Calculated properties

crystal; case; theory; remark; result
unpassivated Cu(111) surface; reaction AlMe3 → AlMe2* + Me* (dissociative adsorption), 0.88 nm² slab cell; r2SCAN+rVV10; -; "R(Al-C) in the transition-state geometry, bond broken 2.80 Å; lower bound on ν‡ (imaginary mode, absolute value) 73 cm-1"
otherwise hydrogen-terminated 4H-SiC(0001) surface with steps one bilayer high; reaction AlCl3(g) → AlCl2* + Cl* (dissociative adsorption) at two neighbouring atoms of a step's edge (bare C and bare C), 2.62 nm² slab cell; r2SCAN+rVV10; the saddle covers only a later part of the step; "TS distance between the Al and C atoms that become bonded 2.01 Å; TS distance between the Cl and C atoms that become bonded 1.84 Å; R(Al-Cl) in the transition-state geometry, bond broken 2.96 Å; lower bound on ν‡ (imaginary mode, absolute value) 51 cm-1"
unpassivated Rh(111) surface; "reaction AlMe2* → AlMe* + Me* (further dissociation; following AlMe3 → AlMe2* + Me*; the grafted Al is bonded to three Rh of the surface), 0.99 nm² slab cell"; r2SCAN+rVV10; r2SCAN+rVV10's magnetism here may be an artefact; "R(Al-C) in the transition-state geometry, bond broken 2.52 Å; lower bound on ν‡ (imaginary mode, absolute value) 66 cm-1"
unpassivated Mo(110) surface; "reaction AlMe2* → AlMe* + Me* (further dissociation; following AlMe3 → AlMe2* + Me*; the grafted Al is bonded to three Mo of the surface), 1.12 nm² slab cell"; r2SCAN+rVV10; -; "R(Al-C) in the transition-state geometry, bond broken 2.14 Å; lower bound on ν‡ (imaginary mode, absolute value) 139 cm-1"